Calculated properties

formula & system & method & remark & result \\
\hline
(0001) LaF3 surface & ligand transfer F* + B(OCH3)3 → OCH3* + BF(OCH3)2, which hands OCH3 to a top La atom (originally bonded to 9 F), 1.33 nm^2 surface supercell & r²SCAN+rVV10 & this method missed its lab check on barriers; a higher saddle may lie on the way; a lower path may exist; the saddle covers only a later part of the step; the saddle covers only part of the step & reverse activation barrier relative to the adsorbed products 0.73 eV \\
NH2/NH-terminated a-Si3N4 (4.3 NH2 nm⁻², 4.3 NH nm⁻²) & etch step (*N)3Si(NH2) + HF(g) → (*N)2SiF(NH2) + *NH (HF breaking the Si-N back bond, with a neighbouring group of the surface as the proton's relay), at the Si atom initially coordinated to four N atoms at 1.72, 1.75, 1.77 and 1.77 Å, breaking the 1.77 Å bond, 1.16 nm² supercell & rev-vdW-DF2//r²SCAN+rVV10 & r2SCAN+rVV10 missed its lab check on barriers; a barrierless path may exist; a higher saddle may lie on the way; its edge-sharing tetrahedra may be unusually reactive; one patch of a glass that a learned potential made; one site of one small amorphous model; the saddle covers only a later part of the step; the saddle covers only part of the step; the surface is metastable, as it has a lower form & backward activation energy Ea,b 2.23 eV \\
hydroxylated anatase-phase TiO2 (001), terminal OH site density 4.7 per nm² & reaction O-H* + SiH(NMe2)3 → O-SiH(NMe2)2* + HNMe2 (first ligand exchange), periodic surface cell, 1.28 nm² & HSE06-D3(BJ)//r²SCAN+rVV10 & r2SCAN+rVV10 missed its lab check on barriers; a barrierless path may exist; a higher saddle may lie on the way; a lower path may exist; the saddle covers only a later part of the step; the saddle covers only part of the step & Ea,rev (from adsorbed products) 0.49 eV \\
OH-terminated α-quartz SiO2(0001) (9.7 geminal silanols/nm²) & etch step (*O)2SiF2 + HF(g) + NH3(g) → (*O)SiF3 + *OH + NH3(g) (HF breaking the Si-O back bond, with NH3 as the proton's relay), 1.44 nm^2 surface supercell & r²SCAN+rVV10 & this method missed its lab check on barriers; a barrierless path may exist; a higher saddle may lie on the way; the saddle covers only a later part of the step; the saddle covers only part of the step & reverse activation barrier relative to the adsorbed products 0.15 eV \\
bare amorphous HfO2 & etch step *HfBr + HBr(g) → *HfBr-Br + H (on 1 O) (HBr splitting its H-Br bond; once the site has reacted with 1 HBr), 1.19 nm² cell & r²SCAN+rVV10 & not checked against measurements; a barrierless path may exist; a lower path may exist; one patch of a glass that a learned potential made; the product is barely a minimum & activation barrier in the reverse direction 0.00 eV \\
slab of Si(110) whose top-layer atoms are each capped with one H & etch step (*Si)(*SiH)2SiH + H2O(g) + H2O(g) → (*SiH)2SiH(OH) + *SiH + H2O(g) (H2O breaking the Si-Si back bond, with a second H2O as the proton's relay), supercell cross-section 1.25 nm² & HSE06-D3(BJ)//r²SCAN+rVV10 with a CCSD(T) cluster correction & r2SCAN+rVV10 missed its lab check on barriers; a higher saddle may lie on the way; a lower path may exist; the saddle covers only a later part of the step; the saddle covers only part of the step & Ea,rev (from adsorbed products) 1.97 eV \\
interface of SiO2 on Si0.5Ge0.5(001) (strained to match Si) with a nearby Si dangling bond whose three back bonds go to Ge, O and Si & 0.7 Å into the Si0.5Ge0.5 from interface 2, total charge 0, reaction: Si-H + HF → Si-F + H2 & RPBE & one path at one site in one model; the products have a lower arrangement; not checked against measurements & energy of the transition state relative to the final state 1.51 eV; energy of the final state relative to the initial state -0.33 eV \\
SiO2/Si(001) (model 3) & Si dangling bond (backed by three Si, a centre of the Pb family) near the interface, 0.9 Å into the Si from interface 1, total charge 0, reaction: Si-H + H2O → Si-OH + H2 & DFT-r2SCAN & one path at one site in one model; not checked against measurements & energy of the transition state relative to the final state 1.79 eV \\
Ga DB backed by three N atoms near the interface of SiO2 with the polar faces of GaN & 0.7 Å into the GaN from interface 1, the Ga face, (0001), of GaN against SiO2, total charge 0, reaction: among the atoms of Ga-H + HF, a step that breaks Ga-O and F-H and forms Ga-F and H-H & HISS & one path at one site in one model; a more direct path may be much lower; the H2 is bound to the site; an end point may not be fully relaxed; the top is that of the reactants' approach, before the bond breaks; more than one step, with one saddle converged; the path dips below its end; not checked against measurements & energy of the transition state relative to the final state 0.98 eV \\
near-interface Si dangling bond (two C and one O back-bonds) at SiO2/3C-SiC(001) & 0.7 Å into the 3C-SiC from interface 1, total charge 0, reaction: Si• + H2 → Si-H + H & RPBE & one path at one site in one model; the end is hardly a minimum; the same calculation in HSE06 missed its lab check & energy of the transition state relative to the final state 0.01 eV; energy of the final state relative to the initial state 0.84 eV \\
threefold-coordinated Si atom bonded to two O and one Si near the interface of SiO2 on Si0.75Ge0.25(110) strained to the in-plane lattice constant of Si & 1.4 Å into the amorphous SiO2 from interface 1, total charge 0, reaction: Si-H + HCl → Si-Cl + H2 & r²SCAN+rVV10 & one path at one site in one model; the products have a lower arrangement; not checked against measurements & energy of the transition state relative to the final state 1.64 eV; energy of the final state relative to the initial state -0.37 eV \\
O vacancy close to the o-HfO2(100)/a-SiO2 heterointerface & 1.9 Å into the amorphous SiO2 from interface 1, total charge 0, reaction: Si-Si + H2 → Si-H + H-Si & DFT-r2SCAN & one path at one site in one model; may include a change elsewhere in the stack; the products have a lower arrangement; not checked against measurements & energy of the transition state relative to the final state 1.97 eV; energy of the final state relative to the initial state 0.42 eV \\